Computed values

a parallel bilayer of BN midway between Ab Bc and Ab Ca stacking, at +4% biaxial strain, sites lettered from the bottom, anions in capitals by HSE06-D3(BJ) on r2SCAN+rVV10 geometries (remark: not checked against measurements; sensitive to the layer spacing, which this method didn't relax) → energy relative to Ab Bc stacking 4.16 meV per unit cell